- Ir(111) with adsorbed CH3C(C)(CH3)NH2: rev-vdW-DF2 smallest bond length between C of the adsorbate and Ir of the surface 1.98 angstrom, smallest bond length between N of the adsorbate and Ir of the surface 2.16 angstrom, max. C-C bond length (adsorbate) 1.53 angstrom, intra-adsorbate C–N bond length 1.52 angstrom
- COH on the mixed aluminum/iridium-terminated IrAl (110) surface: rev-vdW-DF2 smallest bond length between C of the adsorbate and Ir of the surface 1.97 angstrom, intra-adsorbate C–O bond length 1.32 angstrom, intra-adsorbate O–H bond length 0.98 angstrom